Computed values

barium zinc antimonide (Ba₂ZnSb₂) (Ibam), Zn_Ba center by HSE06 → (2-/0) CTL above the VBM 0.54 eV, (2-/0) CTL below the CBM 0.26 eV
ordered Hf₀.₅Zr₀.₅O₂ (Pc), v_Zr-Si_Hf, ordered alloy phase by HSE06 (remark: Si_Hf–v_Zr(0) can rearrange into a lower defect; the host may rearrange around Si_Hf–v_Zr(0); the host may rearrange around Si_Hf–v_Zr(-1); Si_Hf–v_Zr can rearrange into a lower defect) → (-/0) CTL above the VBM 1.36 eV, (-/0) CTL below the CBM 4.22 eV
silver mercury aluminum telluride (AgHg₂AlTe₄) (I-42m), v_Hg center by HSE06 → (2-/0) CTL above the VBM 0.29 eV, (2-/0) CTL below the CBM 0.68 eV
TeO₂ (Fdd2), C_O center by r2SCAN with HSE06 band edges → (3+/4+) CTL above the VBM 1.61 eV, (3+/4+) CTL below the CBM 2.79 eV, (2-/0) CTL above the VBM 2.70 eV, (2-/0) CTL below the CBM 1.70 eV
CdGaSbSe (R3m), Li on Cd's site by r2SCAN+rVV10 with HSE06 band edges → (-/0) CTL above the VBM 0.03 eV, (-/0) CTL below the CBM 0.94 eV
rhombohedral DyOF, C_O center by HSE06 (remark: further charges may be stable; 4f levels left out) → (2+/4+) CTL above the VBM 2.85 eV, (2+/4+) CTL below the CBM 3.82 eV, (+/2+) CTL above the VBM 3.23 eV, (+/2+) CTL below the CBM 3.44 eV, (0/+) CTL above the VBM 3.52 eV, (0/+) CTL below the CBM 3.14 eV
strontium beryllium nitride (SrBe₂N₂) (I4/mcm), Li_Sr center by DD-RSH-CAM (remark: further charges may be stable) → (-/0) CTL above the VBM 0.89 eV, (-/0) CTL below the CBM 2.95 eV
magnesium arsenide (Mg₃As₂) (Ia-3), Asᵢ center by HSE06 (remark: further charges may be stable) → (2+/3+) CTL above the VBM 0.46 eV, (2+/3+) CTL below the CBM 1.59 eV, (+/2+) CTL above the VBM 0.48 eV, (+/2+) CTL below the CBM 1.57 eV, (0/+) CTL above the VBM 0.74 eV, (0/+) CTL below the CBM 1.31 eV